Computed values

- tetragonal MgCu₂SnTe₄ [I4̄2m, No. 121], Pb replacing Sn (PbSn), 1-in-4 replacement: TASK calculated largest eigenvalue gap in the neighborhood of the Fermi level 0.954 eV, calculated energy separation between the highest filled and lowest empty states 0.023 eV
- trigonal GeC (germanium carbide) [P3m1, No. 156], Sb replacing Ge (SbGe) (site 5 of 5), with 20% antimony: GGA-PBEsol total magnetic moment per cell 0.982 μ_B, largest on-site spin moment 0.223 μ_B
- (101̄0)-oriented trigonal CdCo₂F₆ surface [P3̄1m, No. 162], d_slab = 4.5 Å: HSEsol net magnetic moment μ 0.67 μB per atom
- cubic Zr₇In [Fm3̄m, No. 225]: r²SCAN DOS near EF (about ±0.4 eV) 1.289 states/eV per atom